Simulation summary

Formula & System & Theory & D(E) averaged from about 0.4 eV below to about 0.4 eV above EF [states/eV per atom] & Spin polarization near the Fermi level [%] & net magnetic moment of the simulation cell (spin only) [Bohr magnetons] & Largest on-site spin moment [Bohr magnetons] \\
\hline
α-Co₂Si & Ga_Co center (site 2 of 2), 1 of 16 replaced & DFT (PBEsol) & 0.871 & -10.17 & 4.095 & 0.414 \\